Calculated properties

## HfNb2AlC2 in P63/mmc
r²SCAN results
interband ε2 (3 eV): 20
interband ε2 (5 eV): 12

## Sr2Ni2Zn15 in R-3m
r²SCAN results
interband ε2 (0.5 eV): 153
interband ε2 (0.75 eV): 80
interband ε2 (1 eV): 48
interband ε2 (1.25 eV): 35
interband ε2 (1.5 eV): 27
interband ε2 (2 eV): 21

## Ba2Au3GaAl4 in P-4m2
r²SCAN results
interband ε2 (0.5 eV): 63
interband ε2 (0.75 eV): 39
interband ε2 (1 eV): 30
interband ε2 (1.25 eV): 23
interband ε2 (1.5 eV): 29
interband ε2 (2 eV): 16

## SrPt2Ge2 in P4/nmm
r²SCAN results
interband ε2 (0.5 eV): 42
interband ε2 (0.75 eV): 46
interband ε2 (1 eV): 46
interband ε2 (1.25 eV): 24
interband ε2 (1.5 eV): 24
interband ε2 (2 eV): 12

## Sc11Rh4Al9 in Cmmm
r²SCAN results
interband ε2 (0.5 eV): 80
interband ε2 (0.75 eV): 46
interband ε2 (1 eV): 34
interband ε2 (1.25 eV): 27
interband ε2 (1.5 eV): 25
interband ε2 (2 eV): 19

## ordered Mg1.5Hg1.5Pd in P-62m
r²SCAN results
interband ε2 (3 eV): 6.3
interband ε2 (5 eV): 3.6

## ScHfGaGe3 in Amm2
r²SCAN results
interband ε2 (3 eV): 19
interband ε2 (5 eV): 12

## Ca3Au4Ge2 in C2/m
r²SCAN results
interband ε2 (3 eV): 8.5
interband ε2 (5 eV): 5.9

## YIrO5 in C2/c
r²SCAN results
interband ε2 (3 eV): 6.0
interband ε2 (5 eV): 3.1

## HfPd2Au4 in C2/m
r²SCAN results
interband ε2 (0.5 eV): 50
interband ε2 (0.75 eV): 34
interband ε2 (1 eV): 34
interband ε2 (1.25 eV): 27
interband ε2 (1.5 eV): 24
interband ε2 (2 eV): 22

## CdPd2PtO6 in Cmmm
r²SCAN results
interband ε2 (3 eV): 11
interband ε2 (5 eV): 5.1

## Ca3Pt4As4 in Pmmm
r²SCAN results
interband ε2 (3 eV): 8.8
interband ε2 (5 eV): 6.7